First-principles data

Calculations on Sn-site Mo (MoSn) in alpha-SnO [P4/nmm] (1-in-16 replacement) with rVV10 yield a density of states within about 0.4 eV of the Fermi level of 0.142 states/eV per atom, a spin polarisation near the Fermi level of 65.27 % and a net spin moment of the cell of 3.914 μB.